DFT results

An O atom (bonded to 1 Ga and 2 Zn at 1.81 to 1.98 Å) in low-density non-crystalline InGaZnO4 (mass density 4.75 g/cm³) (defect-free, melt-quenched sample 1) was studied in r2SCAN meta-GGA (remark: such values missed their lab check; a learned potential made the glass), where its ¹⁷O quadrupole coupling constant (C_Q) equals 5.22 MHz and its ηQ equals 0.56.